Formula	Symmetry	Case	Method	Remark	Result
BaHfAsPO8	Cm	+1.6% biaxial strain in the (100) plane	DFT-HSE06	-	average volume per atom 16 Å³ per atom
indium telluride chloride	C2/m	-	MGGAC	doubtful: the cells may differ in a second way, such as a distortion that only some of them made, so their differences needn't come from the stated change	average electron effective mass 0.53 m_0
Ta3TiC4	Pm-3m	-	MS2	-	density of states within about 0.2 eV of the Fermi energy 0.287 states/eV per atom
Al3B3Sb4As2	P3m1	-1.6% (0001) biaxial strain	DFT-PBEsol	-	average volume per atom 21 Å³ per atom
Ga2AsTe	P6_3/mmc	-	MACE-MPA-0 (machine-learned potential)	without LO-TO splitting	highest-frequency Γ mode without LO–TO splitting 151 cm^-1
Nb2AlN	P6_3/mmc	+1.2% (10-10) biaxial strain	DFT-r2SCAN	-	cell length c 14.62 Å; crystal density 6.655 g/cm3; mean nearest-neighbour (NN) spacing 2.364 Å; shortest center-to-vertex distance in the N coordination polyhedron 2.198 Å; distance from N to its farthest first-shell neighbor 2.208 Å; strain along the (10-10) plane normal -0.913 %
Pt2Co5Cu	Cmmm	-	DFT (LDA)	-	magnetic moment per atom 1.1 Bohr magnetons per atom
Mg2CuScS4	Amm2	-	PET-OMAD-S (machine-learned potential)	-	energy per atom referenced to the I-42m atomic arrangement 43.56 meV/atom
ZrPt7	Fm-3m	-	DFT-PBEsol	-	average volume per atom 16 Å³ per atom
2H-niobium diselenide	-	+1.5% uniaxial deformation along [1-100]	HISS	-	density of states within about 0.2 eV of the Fermi energy 0.757 states/eV per atom
WMoRu5Ag	Amm2	+0.8% (001) biaxial strain	PET-MAD-S 1.6 (machine-learned potential)	-	ΔE vs. the undeformed cell 2.341 meV/atom; average in-plane stress (tensile positive) 3.299 GPa
La3NiO	Pm-3m	-	DFT-r2SCAN	-	density of states within about 0.2 eV of the Fermi energy 1.277 states/eV per atom